First-principles data

Compound & Symmetry & Functional & Result & experiment \\
\hline
beta-SrCN2 & R-3m & r2SCAN+rVV10, averaged at 300 K & average effective mass of holes 1.13 m_e & - \\
tin monoselenide & C2/m & r2SCAN, averaged at 300 K & average effective mass of holes 0.30 m_e & SnSe (orthorhombic, Pnma): hole mass = 0.15 m_e (density-of-states) \\
BeGeN2 & P-4m2 & a calculation of effective masses (r2SCAN on HSE06's structure, without spin-orbit coupling) & average effective mass of holes 0.86 m_e; electron DOS mass 0.45 m_e; electron effective mass in the lightest direction 0.31 m_e; maximum directional electron effective mass 0.83 m_e; energy of the next band above the CBM at the same k-point, relative to the CBM 0.21 eV; hole DOS mass 0.95 m_e & - \\
Sr2LuIn3O8 & Pmn2_1 & r2SCAN, averaged at 300 K & average effective mass of holes 5.14 m_e & - \\
AsTe4I & P3m1 & r2SCAN+rVV10, averaged at 300 K & average effective mass of holes 0.54 m_e & - \\
TlI-type tin(II) sulfide & - & r2SCAN, averaged at 300 K & average effective mass of holes 0.11 m_e & SnS (orthorhombic, Pnma): hole mass = 0.95 m_e (density-of-states) \\
layered perovskite Li2SrTa2O7 & I4/mmm & a calculation of effective masses (r2SCAN on HSE06's structure, without spin-orbit coupling) & average effective mass of holes 2.74 m_e; electron DOS mass 1.19 m_e; electron effective mass in the lightest direction 0.31 m_e; energy of the next band above the CBM at the same k-point, relative to the CBM 0.12 eV; hole DOS mass 3.83 m_e; effective hole mass mh* along the direction of smallest mass 2.30 m_e & - \\
CaSnTeO6 & P312 & r2SCAN, averaged at 300 K & average effective mass of holes 5.47 m_e & - \\